First-principles data

We ran r2SCAN+U on Os2Ni37O40 (P-1) and found that its G is 96 GPa and its Young's modulus is 250 GPa.

We ran r²SCAN on the (0 0 1) La3BC2O surface (Cmcm) and found that its surface energy σ is 0.94 J/m2.